DFT results

compound	space group	method	remark	result
BaCaRuAlO6	F-43m	GGA-PBEsol	not the ground state	Poisson's ratio (Hill) 0.258; longitudinal sound velocity vl (polycrystalline) 7.309 km s⁻¹; S-wave velocity of the polycrystalline material 4.172 km s⁻¹; ΘD (elastic) 612.2 K
Fe2GaMnNi4	#38	GGA-PBEsol	-	Poisson's ratio (Hill) 0.321; longitudinal sound velocity vl (polycrystalline) 5.548 km s⁻¹; S-wave velocity of the polycrystalline material 2.848 km s⁻¹; ΘD (elastic) 424.5 K
Ba2O6RuTi	#225	SevenNet-0 (machine-learned potential)	-	Poisson's ratio (Hill) 0.293; longitudinal sound velocity vl (polycrystalline) 6.171 km s⁻¹; S-wave velocity of the polycrystalline material 3.336 km s⁻¹; ΘD (elastic) 468.6 K
Nb2VIr5	Amm2	r²SCAN	-	Poisson's ratio (Hill) 0.274; longitudinal sound velocity vl (polycrystalline) 5.522 km s⁻¹; S-wave velocity of the polycrystalline material 3.079 km s⁻¹; ΘD (elastic) 414.9 K
CoMn2S4	#12	GGA-PBEsol	not the ground state	Poisson's ratio (Hill) 0.212; longitudinal sound velocity vl (polycrystalline) 6.515 km s⁻¹; S-wave velocity of the polycrystalline material 3.936 km s⁻¹; ΘD (elastic) 551.1 K
Ca6HfSe8	Fm-3m	PET-OMAD-S (machine-learned potential)	-	Poisson's ratio (Hill) 0.240; longitudinal sound velocity vl (polycrystalline) 4.152 km s⁻¹; S-wave velocity of the polycrystalline material 2.428 km s⁻¹; ΘD (elastic) 269.5 K
Au6Cu	#139	PET-OMat-S (machine-learned potential)	-	Poisson's ratio (Hill) 0.464; longitudinal sound velocity vl (polycrystalline) 2.904 km s⁻¹; S-wave velocity of the polycrystalline material 0.752 km s⁻¹; ΘD (elastic) 99.30 K
Al2Co6Fe3In	#71	r²SCAN	-	Poisson's ratio (Hill) 0.266; longitudinal sound velocity vl (polycrystalline) 6.329 km s⁻¹; S-wave velocity of the polycrystalline material 3.572 km s⁻¹; ΘD (elastic) 517.9 K
Ag3NaS4Zr	#215	GGA-PBEsol	doubtful: two programs disagree under PBEsol	Poisson's ratio (Hill) 0.336; S-wave velocity of the polycrystalline material 1.841 km s⁻¹; ΘD (elastic) 212.4 K
GaIrRhZn	#216	HSE	-	Poisson's ratio (Hill) 0.294
AgBiNi3Pd3	#38	r²SCAN	-	Poisson's ratio (Hill) 0.369; longitudinal sound velocity vl (polycrystalline) 4.281 km s⁻¹; S-wave velocity of the polycrystalline material 1.949 km s⁻¹; ΘD (elastic) 266.9 K
LaCmCl6	#174	r²SCAN	-	Poisson's ratio (Hill) 0.282; longitudinal sound velocity vl (polycrystalline) 3.673 km s⁻¹; S-wave velocity of the polycrystalline material 2.025 km s⁻¹; ΘD (elastic) 227.1 K
Pd12V	#204	HSE	-	Poisson's ratio (Hill) 0.369
ordered Mg0.25Cd0.75Te	#215	r²SCAN	-	Poisson's ratio (Hill) 0.343; longitudinal sound velocity vl (polycrystalline) 3.355 km s⁻¹; S-wave velocity of the polycrystalline material 1.639 km s⁻¹; ΘD (elastic) 167.8 K
MnPdPt3Zn3	#47	r²SCAN	-	Poisson's ratio (Hill) 0.326; longitudinal sound velocity vl (polycrystalline) 4.502 km s⁻¹; S-wave velocity of the polycrystalline material 2.288 km s⁻¹; ΘD (elastic) 314.5 K
Fe2Ni3Al3	Amm2	LDA	doubtful	Poisson's ratio (Hill) 0.383; longitudinal sound velocity vl (polycrystalline) 6.157 km s⁻¹; S-wave velocity of the polycrystalline material 2.678 km s⁻¹; ΘD (elastic) 404.4 K
CoFe4Mn3	#25	r²SCAN	doubtful: the cell isn't fully relaxed	Poisson's ratio (Hill) 0.336; longitudinal sound velocity vl (polycrystalline) 5.364 km s⁻¹; S-wave velocity of the polycrystalline material 2.668 km s⁻¹; ΘD (elastic) 383.2 K
Nb6IrAu	Pm-3	r²SCAN	-	Poisson's ratio (Hill) 0.313; longitudinal sound velocity vl (polycrystalline) 5.447 km s⁻¹; S-wave velocity of the polycrystalline material 2.840 km s⁻¹; ΘD (elastic) 365.2 K
Nb3Te	Pm-3n	GGA-PBEsol	-	Poisson's ratio (Hill) 0.277; longitudinal sound velocity vl (polycrystalline) 5.725 km s⁻¹; S-wave velocity of the polycrystalline material 3.178 km s⁻¹; ΘD (elastic) 403.6 K
NiO6Sr2U	#225	PET-OMat-S (machine-learned potential)	-	Poisson's ratio (Hill) 0.314; longitudinal sound velocity vl (polycrystalline) 5.235 km s⁻¹; S-wave velocity of the polycrystalline material 2.726 km s⁻¹; ΘD (elastic) 375.9 K
Fe2Ni5Pd	#139	GGA-PBEsol	-	Poisson's ratio (Hill) 0.295; longitudinal sound velocity vl (polycrystalline) 6.138 km s⁻¹; S-wave velocity of the polycrystalline material 3.311 km s⁻¹; ΘD (elastic) 491.1 K
Cu3NiTe2Se2	Cmm2	r²SCAN	doubtful	Poisson's ratio (Hill) 0.322; S-wave velocity of the polycrystalline material 1.433 km s⁻¹; ΘD (elastic) 170.2 K